DFT results

Q: What does r2SCAN give for hydrogen trapped by the silicon vacancy in NbSi2 (#180) (hydrogen with 1 Si and 1 Nb in its coordination shell) (remark: not checked against measurements)?
A: The binding energy of interstitial H to the vacancy (positive if they attract, without zero-point energy) is 0.87 eV and the binding energy of interstitial H to the vacancy (positive if they attract, with zero-point energy) is 0.88 eV.